Computed values

lanthanum yttriate [P3m1, No. 156]
functional: DFT (PBE)
remark: without LO-TO splitting
highest-frequency Γ mode without LO–TO splitting: 479 cm^-1